Simulation summary

Task: estimate the r²SCAN+rVV10 result for Pm-3m SrZrO3(100) on P212121 As2O5(100).
Answer: shortest nearest-neighbor distance across the interface 2.03 Å

Task: estimate the r²SCAN+rVV10 result for tetragonal NbAs(001) on a hexagonal BN(0001) substrate.
Answer: shortest nearest-neighbor distance across the interface 3.38 Å and interfacial dipole shift 0.35 eV

Task: estimate the r²SCAN+rVV10 result for hexagonal C(0001) on a TaN(11-20) (P-62m) substrate (remark: this method missed its lab check).
Answer: shortest nearest-neighbor distance across the interface 3.26 Å and ΔΦ (C relative to TaN) -0.81 eV

Q: What does r²SCAN+rVV10 give for F-43m BN(100) on P-421m AgYTe2(001)?
A: The shortest nearest-neighbor distance across the interface is 2.27 Å.